Computed values

amorphous form of Ga₂O₃, Ga atom (neighbours O at 1.93, 1.94, 1.98, 2.03 and 2.12 Å; nearest metal Ga at 2.99 Å; 4.5 Å from the defect) at an O vacancy (charge +1; the missing O was bonded to 3 Ga; nearest metals Ga at 1.7 Å, Ga at 1.9 Å, Ga at 2.1 Å, Ga at 3.0 Å and Ga at 3.5 Å) by DFT-r2SCAN (remark: not checked against measurements; a learned potential made the glass; this method's Ga and In couplings were 30 to 70% too small in two measured radicals; the isotropic part lacks core polarization; this form is never the stable one in HSE06) -> Fermi contact term of the ⁶⁹Ga nucleus 95.0 MHz, ⁶⁹Ga hyperfine tensor eigenvalue closest to zero 91.0 MHz, intermediate-magnitude principal value of the ⁶⁹Ga hyperfine tensor 91.0 MHz, principal ⁶⁹Ga HFCC (largest in magnitude) 103 MHz
low-density amorphous structure of InGaZnO₄ at 5.24 grams per cubic centimetre, Ga atom (neighbours O at 1.82, 1.83 and 1.83 Å; nearest metal Zn at 2.77 Å; 1.51 Å from the defect) with the most spin in its sphere at an O vacancy (charge +1; the missing O was bonded to 1 Ga and 2 Zn; nearest metals Ga at 1.5 Å, Zn at 1.8 Å, Zn at 2.1 Å, Zn at 3.4 Å and Ga at 3.6 Å) by HSE06 on r2SCAN geometries (remark: not checked against measurements; a learned potential made the glass; this method's Ga and In couplings were 30 to 70% too small in two measured radicals; the isotropic part lacks core polarization; this form is never the stable one in HSE06) -> Fermi contact term of the ⁶⁹Ga nucleus 1007 MHz, ⁶⁹Ga hyperfine tensor eigenvalue closest to zero 949 MHz, intermediate-magnitude principal value of the ⁶⁹Ga hyperfine tensor 951 MHz, principal ⁶⁹Ga HFCC (largest in magnitude) 1121 MHz
amorphous Ga-Zn oxide (Ga:Zn = 5:1), Ga atom (neighbours O at 1.78, 1.85, 1.85 and 1.88 Å; nearest metal Zn at 2.99 Å; 3.89 Å from the defect) at an O vacancy (charge +1; the missing O was bonded to 3 Ga; nearest metals Ga at 1.6 Å, Ga at 2.0 Å, Ga at 2.1 Å, Zn at 3.1 Å and Ga at 3.1 Å) by DFT-r2SCAN (remark: not checked against measurements; a learned potential made the glass; this method's Ga and In couplings were 30 to 70% too small in two measured radicals; the isotropic part lacks core polarization; this form is never the stable one in HSE06) -> Fermi contact term of the ⁶⁹Ga nucleus 50.3 MHz, ⁶⁹Ga hyperfine tensor eigenvalue closest to zero 48.6 MHz, intermediate-magnitude principal value of the ⁶⁹Ga hyperfine tensor 49.2 MHz, principal ⁶⁹Ga HFCC (largest in magnitude) 53.1 MHz